Computed values

When the reaction Rh(acac)2* → Rh(acac)* + acac* on Rh(100) (acac: acetylacetonate) is calculated with rev-vdW-DF2 (remark: DFT didn't follow the whole path), the breaking Rh-O bond distance at the TS is 2.35 Å, the transition-state imaginary-mode wavenumber with immobile slab atoms, sign dropped is 48 cm⁻¹, the Bader charge on the adsorbate in the transition state (net) is -0.59 e and the ZPE(TS) − ZPE(reactant state) is -0.04 eV.